## Li4PtPdGa2 (space group R3m), Ge substituting for Ga (next to 4 Li, 1 Pd and 3 Pt), 1 in 8
PET-MAD-S 1.6 (machine-learned potential) results
substitution energy: -0.01 eV

## Ti2CN (10-10) (space group P-3m1, no. 164), film thickness 10.4 Å
RPBE results
work function: 2.83 eV

## K2NiF4 (space group Fmmm), neutral K vacancy, 28-atom cell
PBEsol results
remark: doubtful
net spin moment of the cell: 0.072 μB
largest spin moment on one atom: 1.698 μB

## CdZnSSe (space group P3m1), neutral Se vacancy, 36-atom cell, from the pure elements
PET-MAD-S 1.6+D3(BJ) (machine-learned potential) results
formation energy: 3.93 eV

## ordered Cd0.25Hg0.25Mg0.375Zn0.125Se (space group Cm, no. 8)
LDA results
hole mass (harmonic mean over directions): 0.204 m_e

## TiSn2Se6, In substituting for Sn in a sheet, 1 in 6
PBE results
computed gap between filled and empty levels: 0.000 eV

## HfSnGe2Si2N8 (space group P1), neutral Si vacancy (site 2 of 2), 28-atom cell, from the pure elements
MACE-MPA-0 (machine-learned potential) results
formation energy: 7.89 eV

## AlScLu5LaO12 (space group Cm, no. 8)
r2SCAN results
volume: 13.3 Å³/atom

## PbSnSi2 (space group P3m1, no. 156)
LAK results
energy of mixing from SnSi3 and SnPb3 in the P3m1 structure: 201.2 meV/atom

## Sb2S3 (space group C2/m), sheet, 1 layer
HSE06@PBE results
ionization energy: 6.51 eV

## ordered GeS0.5Se0.5 (space group P2_1/m, no. 11), two-dimensional crystal, layer count 4
rev-vdW-DF2 results
electron affinity: 3.80 eV

## WNbSi4 (space group C2/m)
PBEsol results
density of states within about 0.4 eV of the Fermi level: 0.267 states/eV per atom

## SnCdS2 (110) (space group P4/mmm, no. 123), film thickness 5.6 Å
PBEsol results
surface energy: 0.27 J/m2

## CeOS (space group P3m1), sheet, 2 layers
PBE+D3(BJ) results
remark: doubtful
work function: 6.06 eV

## ordered Sb2Se0.5Te2.5 (space group P1, no. 1), neutral selenium self-interstitial (Se_i), 30-atom supercell, referenced to the pure elements
PBE+D3(BJ) results
formation energy: 1.41 eV

## GaAl3O6 (space group Cm), neutral O vacancy (site 1 of 6), 30-atom cell
PBEsol results
mean outward shift of the defect site's first shell of neighbours: -0.045 Å
largest shift of a host atom: 0.217 Å